Calculated properties

[r²SCAN] Σ17 (334)[1-10] symmetric tilt grain boundary in bcc W (remark: this method missed its lab check): grain boundary energy = 2.607 J/m², excess volume per area = 0.29 Å
[r²SCAN] the asymmetric 8.9° tilt grain boundary about [111], (0 1 -1)/(1 5 -6) in fcc Cu (remark: not checked against measurements; a lower structure may exist; may depend on the cell's size): grain boundary energy = 0.53 J/m²